When Mo((CH3)3CN)2Cl2 adsorbed on Mo(110) precovered with 3.4 C2H5 per nm² (cell cross-section 1.75 nm^2) is calculated with rev-vdW-DF2 (remark: this method missed its lab check on clean surfaces; it may split as it lands), the E_ads (negative if bound) is -3.99 eV.

When the etch step *Ga + *AsH + HF(g) + HF(g) → *Ga-F + *AsH-H + HF(g) (HF splitting its H-F bond over Ga and AsH, with a second HF as the proton's relay) on GaAs(100)-(2×2) terminated by As dimers each carrying one H (1.28 nm^2 surface supercell) is calculated with HSE06-D3(BJ)//r²SCAN+rVV10 (remark: not checked against measurements), the activation energy Ea, referenced to the adsorbed state is 1.23 eV, the transition state energy with respect to the separated reactants is 0.45 eV and the reverse reaction barrier with an intermediate as the initial state is 0.91 eV.

We ran r²SCAN+rVV10 on the etch step *ZrF2 + *O + HF(g) + H2O(g) → *ZrF2-F + *O-H + H2O(g) (HF splitting its H-F bond over ZrF2 and O, with H2O as the proton's relay) on fluorinated monoclinic ZrO2(001), with 7.5 bridging F per nm² (supercell cross-section 1.07 nm²) (remark: not checked against measurements; no saddle was found; the barrier from the intact adsorbed state is unknown) and found that its forward barrier from the starting geometry of the path is 0.00 eV and its overall energy barrier (largest increase from any state to a subsequent one, including desorption) is 0.68 eV.

We ran HSE06 on a Sn dopant on an Al site (SnAl) in rhombohedral AlLaO₃ [R3̄c] (lowest-energy configuration for each charge state) (remark: rough, as the host's stress is far from linear; a charge isn't stable at this strain; not checked against measurements) and found that its Fermi level above EV at which the stable charge state changes between +1 and -1, for the lowest-energy defect orientation at -1% strain under uniaxial stress along [100] is 5.218 eV.

We ran HSE06 on r²SCAN geometries on an O atom (bonded to 3 Ga; 2.73 Å from the defect) at an O vacancy holding one H (charge -1; as H on metal; the missing O was bonded to 2 Ga and 1 Zn; nearest metals Ga at 1.6 Å, Ga at 1.6 Å, Zn at 2.3 Å, Ga at 2.9 Å and Ga at 3.1 Å) in amorphous Ga-Zn oxide (Ga:Zn = 5:1) (remark: such values missed their lab check; a learned potential made the glass; metals trap two of the electrons) and found that its ¹⁷O quadrupole coupling C_Q (eQV_zz/h) is 5.85 MHz.

When a Cl dopant on a Te site (ClTe) in CdTe (charge +1, atom: Cd with 3 Te at 2.80 Å and 1 Cl at 2.95 Å, 3.0 Å from the defect) is calculated with PBEsol ΔSCF on r²SCAN geometries (remark: such values missed their lab check, which had only other elements), the Cd 3d core-level binding energy shift from the defect-free crystal is 0.52 eV.

We ran PBE0-D3(BJ) on r²SCAN+rVV10 geometries on the reaction Si-O + CH3OH → Si-OCH3 + H-O of one molecule with one Si-O bond in BPSG with an atomic ratio B:P:Si = 3:2:14 (modeled as Si₂₈B₆P₄O₇₅) (attack at the Si of one SiO4 unit, 1.6 Å bond taken as typical, leaving O shared by 2 Si with a bridging angle of 138°) (remark: the glass is a bond-switching model) and found that its calculated Eg(Γ) before the molecule arrives is 7.63 eV, its calculated Γ-point electronic gap of the cell in the initial state (molecule in place, not yet reacted) is 7.32 eV and its calculated Eg (supercell, Γ, product state) is 7.46 eV.

We ran PBEsol on rescaled r²SCAN geometries on a free-standing 0.65 nm thick (0001) film of Os [P63/mmc] (3 atomic layers, with 7.7 N atoms/nm² adsorbed in an ordered layer on the top face, 300 K, current along [1-100]) (remark: not checked against measurements) and found that its width-normalised ballistic conductance for a chemical potential shift of -0.2 eV is 9.43 G₀/nm, its width-normalised ballistic conductance for a chemical potential shift of -0.1 eV is 10.6 G₀/nm, its width-normalised ballistic conductance for a chemical potential shift of +0.1 eV is 10.5 G₀/nm and its width-normalised ballistic conductance for a chemical potential shift of +0.2 eV is 9.86 G₀/nm.

We ran r²SCAN+rVV10 on the band of the Al-N stretch of NH bonded to Al and Hf (mixed with the bend of NH bonded to Al and Hf; twist of NH2 bonded to Al and Hf; one mode per cell) at the reacting site before the step N-H* + N-Hf(NH2)3* → (N)2Hf(NH2)2* + NH3 (earlier: HfCl4 binds at N-H and loses Cl as HCl, then NH3 replaces the grafted group's Cl with NH2, releasing HCl (three times)) on AlN(10-10), with one NH2 on each top Al and one H on each top N (0.9 nm² cell) and found that its bond length averaged over the stretching bonds is 1.808 Å, its bond-projected interatomic force constant in Cartesian coordinates is 15.7 eV/Å² and its fraction of the band's vibrational character from the assigned motion is 32 %.

When a Zn atom (neighbours O at 1.90, 1.91, 2.05 and 2.09 Å; nearest metal Zn at 2.88 Å; 2.42 Å from the defect) at interstitial H (charge +1; as a hydroxyl; nearest metals Zn at 2.3 Å, Zn at 2.4 Å, Zn at 2.8 Å, Zn at 2.9 Å and In at 2.9 Å) in amorphous multicomponent oxide with In, Ga and Zn cations in a mole ratio of 1:3:6 is calculated with r²SCAN ΔSCF (remark: not checked against measurements; a learned potential made the glass; without the cell's charged background, about 0.2 eV higher per unit of positive charge), the ΔEB(Zn 2p) with respect to the pristine-film Zn average is -0.08 eV.

When an Fe atom inserted into amorphous HfO₂ (q = -1, ensemble mean over amorphous models, lowest-energy site in each) is calculated with r2SCAN (remark: a learned potential made the glass; charge or spin leaves the guest in some cells), the net Bader charge of Fe is 0.40 e and the spin moment of the whole cell (N↑ − N↓) is 2 Bohr magnetons.

When an H atom (neighbours Zn at 1.58 Å (which has 3 O), Ga at 1.72 Å (4 O); nearest O at 2.54 and 2.57 Å) at an O vacancy holding one H (charge -1; as H on metal; the missing O was bonded to 1 In, 1 Ga and 2 Zn; nearest metals In at 1.7 Å, Zn at 2.1 Å, Zn at 2.2 Å, Ga at 2.6 Å and Ga at 3.5 Å) in amorphous In-Ga-Zn oxide (In:Ga:Zn = 1:1:2) is calculated with r2SCAN (remark: such values missed their lab check, which had only other elements; a learned potential made the glass; metals trap two of the electrons, and in HSE06 such forms are almost never as stable as charge +1), the electric quadrupole coupling constant C_Q of the ²H nucleus is 0.098 MHz and the quadrupole asymmetry parameter η is 0.15.

When the reaction Hf(MeCp)* + H* → Hf* + MeCpH* on Si-terminated HfSi(210) (axes b < c < a) (MeCpH: 1-methylcyclopentadiene) is calculated with harmonic transition-state theory on r²SCAN+rVV10//rev-vdW-DF2 (remark: the same calculation in rev-vdW-DF2 missed its lab check on barriers; only an estimate, as no saddle converged), the log10(kf/s⁻¹) at 200 °C, per site at unit coverages is -21.1, the log10(kf/s⁻¹) at 300 °C, per site at unit coverages is -15.0, the log10(kf/s⁻¹) at 400 °C, per site at unit coverages is -10.8 and the log10 of the reverse rate coefficient in s⁻¹ per surface site at 300 °C, for unit coverages of the reacting species is 7.8.

When Ga migration by the vacancy mechanism in zinc-blende AlAs [F-43m] (path: the lowest for long-range travel, on Al's site, paired with a vacancy of Al, charge -3) is calculated with r2SCAN (remark: a rival form or path lies close; not checked against measurements), the migration barrier at a hydrostatic volumetric strain of -1.5% is 1.901 eV, the migration barrier at a hydrostatic volumetric strain of +1.5% is 1.901 eV, the activation energy for migration in the most favorable orientation, (001) biaxial strain of -2% is 1.720 eV, the activation energy for migration in the most favorable orientation, (001) biaxial strain of +2% is 1.765 eV, the minimum hopping barrier among orientations at ε = -1% under uniaxial stress σ ∥ [110] is 1.846 eV and the minimum hopping barrier among orientations at ε = +1% under uniaxial stress σ ∥ [110] is 1.871 eV.

When the Zr-La pair (ZrAl–LaAl) in sapphire (Al₂O₃) (charge 0, spin 1/2, about C3 symmetry, nucleus: Al with 6 O at 1.83 to 2.00 Å, 2.89 Å from the atom with the most spin, mean of 3 alike) is calculated with PBEsol on HSE06 geometries (remark: the isotropic part lacks core polarization), the a_iso(²⁷Al) is 5.74 MHz and the ²⁷Al dipolar hyperfine coupling b (A∥ = a_iso + 2b) is 0.46 MHz.

We ran LAK on r²SCAN geometries on a Zn atom (bonded to 3 O and 1 H; to 3 O without the defect; 2.00 Å from the defect) at interstitial H (charge -1; as H on metal; nearest metals Zn at 1.8 Å, In at 2.0 Å, Zn at 2.0 Å, Ga at 3.1 Å and Zn at 3.6 Å) in amorphous multicomponent oxide with In, Ga and Zn cations in a mole ratio of 1:3:2 (remark: such values missed their lab check; a learned potential made the glass; usually not the lowest form at this charge; includes a lasting rearrangement of the glass) and found that its ⁶⁷Zn quadrupolar coupling constant C_Q is -43.0 MHz.

We ran r2SCAN on the Zn-Ge pair (ZnSi–GeSi) in Si (total magnetic moment 1 μB for q = -1 and 0 μB for q = -2) (remark: such barriers missed their lab check, and real ones can be far lower) and found that its ΔEb for electron capture, q = -1 (classical, from potential energy curves along the configuration coordinate) is 0.09 eV, its electron capture barrier from Marcus theory (initial charge state -1) is 0.21 eV and its hole capture barrier from Marcus theory (initial charge state -2) is 0.70 eV.

When a Cl atom (in Cl5H5HfN3Si2; bonded to Si; Cl-Si 2.04 Å; one of 4 alike) of the adsorbed product of the step Hf-N-H* + Si2Cl6 → Hf-N-Si(SiCl3)Cl2* + HCl (earlier: HfCl4 binds at N-H and loses Cl as HCl, then NH3 replaces the grafted group's Cl with NH2, releasing HCl (three times); SiCl3 = trichlorosilyl) on (0001) surface of β-Si₃N₄ with NH₂ and NH coverages of 6.0 and 6.0 nm⁻² (coverage 0.67 × 10¹⁴ cm⁻²) is calculated with r²SCAN+rVV10 (remark: the product may have lower forms), the vertical offset Δz from the highest non-H atom of the pre-adsorption surface is 5.2 Å.

We ran r²SCAN with semicore states on a Zn atom (bonded to 4 O at 1.91 to 2.01 Å) in amorphous indium-zinc oxide (5:1 In:Zn) (melt-quench model no. 6, without defects) (remark: such values missed their lab check; a learned potential made the glass) and found that its ⁶⁷Zn quadrupolar coupling constant C_Q is 18.8 MHz.

We ran r²SCAN with HSE06 band edges + a polaron self-interaction correction on a Sc dopant on a Ga site (ScGa) in Al₇GaN₈ [Cm] (atomically ordered alloy, growth limit most favourable to defect formation, scandium and gallium chemical potentials of -3.06 and 0 eV, respectively, measured from the elements) (remark: not checked against measurements) and found that its defect formation energy ΔHD,q (q = +1, EF = EV) is 1.15 eV.

When the reaction C6H6* → cyclo[CCHCHCHCHCH]* + H* on Mo/Si-terminated tetragonal MoSi2(110) is calculated with rev-vdW-DF2 (remark: this method missed its lab check), the energy barrier for the surface reaction from the adsorbed initial state is 0.72 eV and the transition-state energy relative to the gas-phase reactant is -0.05 eV.

We ran r²SCAN+rVV10 on an isolated Pd atom adsorbed on the bare (101) facet of anatase TiO₂ (remark: this method missed its lab check on barriers) and found that its hopping barrier along the easiest diffusion direction is 0.342 eV and its hopping barrier in the direction with the second-lowest diffusion barrier is 0.435 eV.

We ran PBEsol on HSE06 geometries on the N-Ti pair (Nᵢ–Ti_Si) in 4H-SiC [P6₃mc] (4H polytype, charge +2, spin 1/2, on the quasi-cubic site of Si, about Cs symmetry, nucleus: C with 4 Si at 1.84 to 1.89 Å, 3.76 Å from the atom with the most spin, mean of 2 alike) and found that its isotropic ¹³C hyperfine coupling constant is 9.13 MHz, its anisotropic ¹³C HFC A_aniso (A∥ = A_iso + 2A_aniso) is 2.51 MHz and its Voronoi spin population of the atom is 0.022 electrons.

We ran HSE06 on Co on La's site in hexagonal La2O3 [P-3m1] (remark: this method missed its lab check on levels) and found that its 0–0 transition energy for electron capture starting from charge state 0 is 3.14 eV, its relaxation energy for electron capture in charge state 0 is 1.23 eV, its average phonon energy ⟨ħω⟩ for electron trapping at a defect of charge 0 is 69 meV, its S (Huang–Rhys, lower bound) for e⁻ capture at q = 0 is 18.0, its classical barrier for electron capture by multiphonon emission at a center of charge 0 is 0.73 eV and its emission peak energy for radiative electron capture in charge state 0 is 1.90 eV.

When the band of the symmetric Ru-C stretch of C bonded to two C and three Ru (mixed with the Ru-C stretch of CH bonded to two C and Ru; one mode per cell) at the reacting site after the step C5H5* → C5H4* + H* (earlier: Cp is adsorbed alone) on pristine Ru(0001) (supercell cross-section 1.0 nm²) is calculated with rev-vdW-DF2 (remark: the product may have lower forms), the bond length averaged over the stretching bonds is 2.255 Å.

When RuF₃ on the Al/Ru-terminated (110) surface of RuAl is calculated with detailed balance with unit sticking on optB88-vdW//rev-vdW-DF2 (remark: the same calculation in rev-vdW-DF2 missed its lab check on binding energies), the log10 of the desorption rate constant in s⁻¹ at 200 °C is -37.2, the log10 of the desorption rate constant in s⁻¹ at 300 °C is -27.4 and the log10 of the desorption rate constant in s⁻¹ at 400 °C is -20.5.

We ran ωB97M-V/SMD//B3LYP-D4 on the aqueous cleavage of the Si-O bond of Si(NH2)2(OH)-OSiH3 (a cluster model of silicon oxynitride) by H3PO4 with H3O⁺ (3 further explicit waters, etchant at 1 mol/L, its parts already together, associative path) (remark: this method missed its lab check; the change with temperature is unreliable; probably overstates the barrier, as another protonated group would leave first) and found that its Gibbs free energy of activation ΔG‡ at 80 °C for the greatest climb from the reactants or any previously reached minimum is 47.0 kJ mol⁻¹, its lg(k/s⁻¹) per bond from Eyring theory at 80 °C and c(preassociated etchant) = 1 mol/L is 5.9, its Gibbs free energy of activation ΔG‡ at 160 °C for the greatest climb from the reactants or any previously reached minimum is 49.1 kJ mol⁻¹ and its lg(k/s⁻¹) per bond from Eyring theory at 160 °C and c(preassociated etchant) = 1 mol/L is 7.0.

When a 2-atom Mn cluster on the bare (001) surface of tetragonal, β-Mo₂N-type W₂N (lowest-energy structure found, surface reactions included) is calculated with RPBE (remark: the same calculation in r2SCAN+rVV10 missed its lab check; it reacts with the surface, and a lower structure may well be missing; its magnetic state differs between methods; the surface is metastable, as it has a lower form), the cluster binding energy per atom vs. separated adatoms on the surface (positive = bound) is -0.07 eV and the binding energy per atom relative to free atoms (positive = bound) is 3.34 eV.

When an O atom (bonded to 4 La at 2.35 to 2.54 Å; 2.4 Å from the defect's centre; 3.1 Å into the amorphous La2O3 from the interface) at an O vacancy (charge +2; 3.5 Å into the amorphous La2O3 from the interface) in a stack of amorphous HfO₂ capped with amorphous La₂O₃ is calculated with HSE06 ΔSCF (remark: atoms' shifts narrowly missed their lab check; one small model of the interface; includes a wider rearrangement of the stack), the ΔBE(O 1s) vs. the interior mean of defect-free amorphous La₂O₃ is 0.32 eV.

When the elementary step Si₃H₈* → SiH₃SiH₂SiH₂* + H* on CoSi₂(111) (Si termination) with acac pre-adsorbed at 3.4 per nm² (1.49 nm² cell, acac: acetylacetonate) is calculated with harmonic transition-state theory on optB88-vdW//rev-vdW-DF2 (remark: the same calculation in rev-vdW-DF2 missed its lab check on clean surfaces' barriers; the layer has a lower arrangement that the search missed), the log10(k1/s⁻¹), forward step, T = 200 °C is -3.6, the log10(k1/s⁻¹), forward step, T = 300 °C is -1.0, the log10(k1/s⁻¹), forward step, T = 400 °C is 0.8 and the base-10 logarithm of the reaction probability per incident gas molecule at 300 °C, if not blocked by the layer is -13.2.

When the reaction Al-N + H2 → Al-H + H-N of one molecule with one Al-N bond in amorphous Al₃O₃N network (at one 1.92 Å bond picked for a low transition state, with the attacked Al bonded to 1 O and 3 N, and the leaving N to 4 Al at angles of 101°, 106° and 133° to the bond, with the molecule beside it, before it reacts) is calculated with r²SCAN+rVV10 (remark: a learned potential made the glass), the q_Bader(attacked Al) is 2.42 e, the QTAIM charge of the leaving N atom is -2.39 e, the Bader charge on the attacking H atom of the molecule is -0.03 e and the Bader charge on the transferred H atom is -0.02 e.

We ran HSE06 + one-dimensional multiphonon theory on the vacancy-Ti pair (VO–TiHf) in monoclinic HfO₂ (at the O site with 4 Hf neighbors (average distance 2.20 Å), spin moment 1 μB in the -1 charge state and 2 μB in the -2 charge state) (remark: such values missed their lab check badly, and real capture can be far faster) and found that its direct non-radiative multiphonon capture cross-section for electrons at 300 K, defect initially in charge state -1 is 2.1e-17 cm², its direct non-radiative multiphonon capture cross-section for electrons at 150 K, defect initially in charge state -1 is 5.4e-18 cm², its direct non-radiative multiphonon capture cross-section for electrons at 450 K, defect initially in charge state -1 is 3.8e-17 cm², its nonradiative electron capture coefficient at 300 K, direct multiphonon emission, for a center initially in charge state -1 is 2e-10 cm³/s and its thermal activation energy of σn near 300 K, electron capture at q = -1 is 0.04 eV.